First-principles data

- alpha-cristobalite SiO<sub>2</sub> (101) surface carrying 4.9 × 10¹⁴ single silanols/cm², band of the C-C stretch of CH bonded to two C and Hf (the higher in wavenumber of 2 such; 2 modes per cell) at the reacting site after the step O-Hf(C5H5)(NMe2)(OH)* + H2O → O-Hf(C5H5)(OH)2* + HNMe2 (earlier: HfCp(NMe2)3 binds at O-H and loses NMe2 as HNMe2, then H2O replaces the grafted group's NMe2 with OH, releasing HNMe2), cell area 1.6 nm²: PBEsol (remark: the product may have lower forms) mean bond distance of the stretching bonds 1.419 Å